1. W3Mo4 (space group C2/m, monoclinic): PBE density of states within about 0.2 eV of the Fermi level 0.557 states/eV per atom
2. MgLiSn (space group F-43m), (110) surface, 4.5 Å film: PBEsol work function 3.4 eV
3. alpha-cristobalite SiO2, (001) face, film 5.2 angstroms in thickness: HSE06@PBE electron affinity 3.7 eV; vs measured: SiO2 (phase not stated): electron affinity 0.9 eV
4. ordered MoS1.5Se0.5 (space group Pm, monoclinic), two-dimensional (2D) nanosheet, 4 monolayers: LDA (remark: doubtful) ionization energy 5.9 eV